{"formula": "Mg5Hg2Se3Te4", "sg": "R3m", "xc": "HSE06", "calculated band gap [eV]": 1.2}
{"formula": "Pd2TiZrSi2", "sg": "R3m", "case": "+1.6% equibiaxial strain in (11-20)", "xc": "HSE06", "calculated band gap [eV]": 0.9}
{"formula": "Ta6Te3S", "sg": "Amm2", "xc": "HSE06+D3(BJ)", "calculated band gap [eV]": 0.0}
{"formula": "selenium (Se)", "sg": "P42/mnm", "xc": "r2SCAN+rVV10", "calculated band gap [eV]": 0.0, "expt.": "Se (grey selenium): band gap = 1.8 eV (300 K)"}
{"formula": "PtLa4SeS2", "sg": "Cmmm", "xc": "HISS+SOC", "calculated band gap [eV]": 0.0}
{"formula": "Cr4C3O", "sg": "Cmmm", "xc": "HSE06", "calculated band gap [eV]": 0.0}
{"formula": "MgCdZn2Se4", "sg": "I-42m", "xc": "AM05", "calculated band gap [eV]": 1.3}
{"formula": "Sn6Cu3Ag2Pd", "sg": "P3m1", "case": "+2% [0001] uniaxial strain, lateral dimensions fixed", "xc": "vdW-DF-cx", "calculated band gap [eV]": 0.0}
{"formula": "PbInTi4N2", "sg": "P-6m2", "case": "-3.6% equibiaxial strain in (0001)", "xc": "PBEsol", "calculated band gap [eV]": 0.0}
{"formula": "Mn2ScCaGe2", "sg": "P-3m1", "case": "uud spin arrangement", "xc": "BEEF-vdW", "calculated band gap [eV]": 0.0}
{"formula": "AuV8", "sg": "I4/mmm", "case": "+2% [001] uniaxial strain, lateral dimensions fixed", "xc": "PBEsol", "calculated band gap [eV]": 0.0}
{"formula": "GeCl3F3Si", "sg": "C2/m", "case": "P = 2 GPa", "xc": "LC-ωPBE", "calculated band gap [eV]": 11.9}